Q: What does HSE06 give for Ag2AlAsS4 (#1) (+0.8% biaxial strain in the (001) plane)?
A: The theoretical E_g is 1.91 eV.